First-principles data

When the (10-10) surface plane of hexagonal VAs (vanadium arsenide) (P63/mmc, #194) is calculated with r2SCAN, the r2SCAN-calculated adsorption energy E_ads for NH2 is -1.11 eV.